Calculated properties

Compound, Symmetry, System, Method, Mean distance to the nearest neighbour [Å], Distance between the film's outermost nuclei [Å], Shortest distance between two atoms [Å]
Ru₂Si(0 0 1) surface, "Pnma, #62", 7.4 Å thick film, GGA-PBEsol, 2.420, 5.882, 2.340
B4N3P, Cm, "(010) surface, 6.8 Å film", r²SCAN, 1.574, 6.462, 1.457